formula & symmetry & case & functional & remark & result \\
\hline
trigonal Ru2RhAl3 & P-3m1, no. 164 & (10-10) slab, d_slab = 7.3 Å & DFT-PBEsol & - & surface energy σ 2.92 J m-2 \\
tetragonal Ca2Pt3CuAl4 & P-4m2, no. 115 & neutral V_Pt (4-fold site), supercell size: 30 atoms & DFT-PBEsol & doubtful: it relaxed to a cell whose proportions differ from the given one's by over 8% & DOS within ~0.4 eV of EF 0.460 states/eV per atom \\
orthorhombic NiO2F & C222_1, no. 20 & (110) slab, d_slab = 7.9 Å & DFT-HSE06 & - & largest atomic spin magnetic moment 1.632 μB \\
monoclinic Pb3SnS4 & P2_1/m, no. 11 & neutral V_Pb (site 3 of 3), supercell size: 32 atoms & DFT (LDA) & - & computed maximum gap around the Fermi energy 0.412 eV; computed HOMO-LUMO gap 0.412 eV \\
orthorhombic Hf2Pd2Au & Cmcm, no. 63 & - & DFT-PBEsol & - & bulk modulus 167 GPa \\
PdZnIn4 & P4/mmm & - & DFT-PBEsol & - & ΔHf -0.20 eV per atom \\
L12 Ni3Sn & Pm-3m, no. 221 & Cr_Sn, substituted fraction x = 1/8 & DFT-HSE06 & - & largest atomic spin magnetic moment 3.282 μB \\
Ca2Pt3CuGa4 & P-4m2 & neutral Ca-on-Pt antisite (4-fold site), 30-atom cell & DFT-HSE06 & - & DOS within ~0.4 eV of EF 0.407 states/eV per atom \\